Calculated properties

amorphous SiO2 with 4.1 OH per nm², band of the Si-O stretch of OH bonded to Si (mixed with the motion of the slab's own bonds; the lower in wavenumber of 2 such; one mode per cell) at the reacting site before the step O-H* + (O)2Hf(C5H5)(NMe2)* → (O)3Hf(C5H5)* + HNMe2 (earlier: HfCp(NMe2)3 binds at O-H and loses NMe2 as HNMe2, then the grafted group loses NMe2 as HNMe2 to another O-H), 1.5 nm² cell / rev-vdW-DF2 (remark: such values missed their lab check in r2SCAN+rVV10; one small patch, and a learned potential made the glass) / harmonic vibrational frequency: 894 cm⁻¹